Calculated properties

Crystal & Case & Method & d_min(Cr-N) to the leaving ligand in the reactant [Å] & Maximum Cr–N bond distance to the dissociating ligand in the undissociated reactant [Å] & Total Wiberg-Mayer bond order to the leaving ligand & q_Bader(leaving ligand) in the reactant [e] & De (frozen fragment geometries) [kJ/mol] \\
\hline
gas-phase reaction Cr(triaz)3 → Cr(triaz)2 + triaz & triaz: 1,3-diisopropyltriazenido & PBE0-D3(BJ) & 2.035 & 2.038 & 0.87 & -0.60 & 410 \\